- rhombohedral Zr3Ru4In (No. 166): r²SCAN magnetic moment per atom 0.00 μ_B/atom